First-principles data

According to r²SCAN, neutral antisite Au on the Nb sublattice in TiNbAu (P4/nmm, #129) (24-site supercell, all Δμ = 0 relative to the elemental phases) has an energy of formation of -0.3 eV.